When the Mössbauer signal from 197Au nuclei in hexagonal AuHf6As2 (space group P-62m, no. 189) is calculated with r²SCAN, the quadrupole splitting (Au) is 1.08 mm/s, the field gradient Vzz (Au) is 10.2 ×10²¹ V/m² and the field gradient's asymmetry (Au) is 0.00. We ran r²SCAN on the Mössbauer signal from 193Ir nuclei in orthorhombic IrRhLa2Ge4 (space group Amm2, no. 38) and found that its quadrupole splitting (Ir) is 0.67 mm/s, its field gradient Vzz (Ir) is 3.81 ×10²¹ V/m² and its field gradient's asymmetry (Ir) is 0.94.